Relaxed structures from a DFT study of the aqueous cleavage of the Ga-Sb bond of Ga(OH)2(H2O)-SbH2 (a cluster model of GaSb) by H3PO4; 3 further explicit waters

They can include metastable forms and fragments. Learned potentials proposed many of the starting structures.

An intermediate (1 Ga, 15 H, 10 O, 1 P and 1 Sb atoms, singlet), relaxed in B3LYP-D4 in a continuum of water:
28
pbc="F F F"
O 0.761 0.346 1.551
Ga -0.026 -0.893 0.287
O -0.131 -2.704 0.541
O 1.715 -1.075 -0.709
Sb -2.618 -0.51 1.834
O -0.859 1.359 -3.236
P -0.272 1.384 -1.734
O 1.23 1.242 -1.896
O -0.761 2.616 -1.019
O -0.861 0.084 -1.068
O 1.332 -3.572 -1.599
O 2.654 1.723 0.395
O -0.653 2.513 1.656
H 1.595 0.786 1.174
H -0.967 -2.999 0.93
H 1.739 -1.936 -1.211
H 1.731 -0.31 -1.349
H -3.794 -1.731 2.001
H -2.657 -0.014 3.462
H -1.55 2.493 2.021
H -1.808 1.563 -3.288
H 2.224 1.657 -0.495
H -3.685 0.686 1.263
H 2.027 -4.207 -1.366
H 0.726 -3.547 -0.82
H 3.523 1.306 0.291
H -0.762 2.598 0.667
H 0.146 1.142 1.717
